Simulation summary

[r²SCAN] CaFeO4 (I41/a): ΔH_f = -1.80 eV per atom
[DD-RSH-CAM with spin-orbit coupling] defect chalcopyrite HgGa₂S₄: calculated bandgap = 3.13 eV [lab value: band gap 2.84 eV (defect chalcopyrite, 298 K)]
[r²SCAN+rVV10] Tl₂BaTe₂ (R3̄m, #166): ΔH_f = -1.03 eV per atom
[r²SCAN] (102) Cu₂AlSi₂ surface (P4/nmm, #129): E_surf = 0.84 J/m2
[Boltzmann equation in r²SCAN] Cu₂SnSe₂S (Cc, #9), temperature: 300, grain: 20: ⟨Γ/ω⟩ (phonon BTE, r2SCAN, 300 K) = 4.13 %, fractional contribution of intermode tunnelling to κ_ph at T = 300 K from the phonon Boltzmann equation in r2SCAN = 4.31 %
[r²SCAN+U] In₂V₂O₇ (C2/m, #12): mean atomic volume = 13.4 A^3/atom
[HSE06] CsSi3As3 (Pbam): calculated bandgap = 1.86 eV
[HSEsol] Ag₅SbS₄ (Cc, #9): calculated bandgap = 1.52 eV [lab value: Ag5SbS4 (stephanite, Cmc21): band gap 1.6 eV]
[r²SCAN+rVV10] RbGe₃As₃ (Pnma, #62): ΔH_f = -0.26 eV per atom
[r²SCAN+U] (101) LiMnAsO₄ surface (Pnma, #62): E_surf = 0.68 J/m2
[r²SCAN] (011) ThRe₂Al₁₀ surface (Cmcm, #63): vacuum work function = 4.11 eV
[r²SCANh] Na₂Ta₄O₁₁ (R3̄c, #167) (remark: without LO-TO splitting): highest optical phonon frequency at Γ = 907 cm⁻¹
[Boltzmann equation in r²SCAN, with Pb's mass set to 118.7] PbNb₂O₆ (C2/c, #15), temperature: 300, mass of: Pb, mass: 118.7: r2SCAN Boltzmann-transport lattice thermal conductivity κ_lat at 300 K, averaged over x, y and z, with the mass of one element artificially changed = 3.28 W/m·K, largest principal value of the r2SCAN BTE lattice thermal conductivity tensor at 300 K with the mass of one element artificially altered = 3.97 W/m·K, lowest directional κ_L at 300 K (r2SCAN, phonon BTE, mass of one element altered) = 2.57 W/m·K, κ_L,max/κ_L,min at 300 K (r²SCAN, BTE, mass of one element modified) = 1.54, mean phonon thermal conductivity of the isotopically pure crystal at 300 K from the Boltzmann transport equation in r2SCAN, with the mass of one element altered = 3.28 W/m·K, average frequency-normalised phonon broadening at 300 K from Boltzmann transport in r2SCAN with a modified mass for one element = 2.69 %
[r²SCAN] CaMgTl (P6̄2m, #189): width of the hyperbolic energy window = 0.27 eV, metric chroma (C*) = 4, CIELAB L* = 83, a* value = 4, CIELAB b* = 2, lowest plasma energy ħω_p over all polarisations = 2.55 eV
[r²SCAN] La₂Pd₃Al₂ (Cmcm, #63): mean atomic volume = 21.4 A^3/atom
[r²SCAN+rVV10] AlGeTe3 (P-31m): magnetic moment per atom = 0.00 μB per atom
[r²SCAN+rVV10] Ga₂MoO₆ (P4₂/mnm, #136): K_0 = 226 GPa
[MPB, on r²SCAN with the gap of HSE06] Ti₃GeO₈ (P2/m, #10): short-wavelength limit of anomalous group-velocity dispersion in a waveguide = 635 nm
[r²SCAN] Y2GaSe (Cmcm): mean atomic volume = 23.9 A^3/atom
[r²SCAN+rVV10] RbCuBr2 (C2/c), (010) surface: VBM depth below vacuum = 4.49 eV
[Boltzmann equation in PET-MAD, on a structure that the potential relaxed and DFT didn't] AgIn3Sb2Te2 (P-4m2), temperature: 300: MLIP-BTE fraction of phonon thermal conductivity arising from intermode tunneling at 300 K = 3.09 %, four-phonon scattering fraction for heat-carrying phonons at 300 K (BTE, MLIP) = 23.3 %, phonon mean free path at 50% cumulative lattice thermal conductivity at 300 K (BTE, machine-learning potential) = 49.5 nm, a-axis lattice thermal conductivity at 300 K (BTE, machine-learned potential) = 2.86 W/m·K, BTE-calculated LTC along the b axis at 300 K using a machine-learning force field (MLFF) = 2.86 W/m·K, lattice thermal conductivity along [001] at 300 K obtained by solving the BTE with MLIP force constants = 1.97 W/m·K
[r²SCAN] SrIr₂Si₂ (I4/mmm, #139): mean atomic volume = 17.9 A^3/atom
[Boltzmann equation in r²SCAN+rVV10] WTeSe (P3̄m1, #164): fractional contribution of intermode tunnelling to κ_ph at T = 300 K from the phonon Boltzmann equation in r2SCAN = 0.11 %, lattice thermal conductivity anisotropy ratio κ_max/κ_min at 300 K (BTE, r2SCAN) = 30.62, lowest directional κ_L at 300 K (r2SCAN, phonon BTE) = 1.05 W/m·K, ⟨Γ/ω⟩ (phonon BTE, r2SCAN, 300 K) = 0.31 %, average lattice thermal conductivity at 300 K from the Boltzmann transport equation with r2SCAN = 21.76 W/m·K
[r²SCAN+U] NiV₂O₆ (C2/c, #15): shear modulus μ = 36 GPa, Young's modulus E = 92 GPa
[HSE06] ordered CdTe₀.₂₅S₀.₇₅ (R3m, #160): calculated lowest direct bandgap = 0.67 eV
[r²SCAN+U with independent particles and HSE06's gap] MgNi₄O₈ (R3̄m, #166), gap: HSE06, wavelength: 496, thickness: 200: absorption coefficient at 496 nm = 0.93 per μm, theoretical maximum solar cell efficiency for a film 200 nm thick = 7.3 %, electronic contribution to the relative permittivity at the independent-particle level = 6.59
[r²SCAN's bands fitted to HSE06's (with spin-orbit coupling)] RbK₂Au₃P₂ (R3̄m, #166): E_CBM − E_VBM of the bands used (HSE06+SOC) = 1.42 eV
[PBEsol with the coupling to phonons] MnP-type RhAs: electronic heat capacity coefficient γ_el = 3.08 mJ/(mol K²)
[r²SCAN] In₂HfO₅ (Pnma, #62): K_0 = 161 GPa
[strained cells' stresses (r²SCAN)] chalcopyrite BeGeP₂, temperature: 300, bands: hse06, carriers: holes, doping: 19: longitudinal modulus used as AMSET input = 186 GPa
[r²SCAN] AgPS₃ (C2/m, #12): magnetic moment per atom = 0.00 μB per atom
[r²SCAN] Mo₃Os₂C (P4₁32, #213): mean atomic volume = 13.4 A^3/atom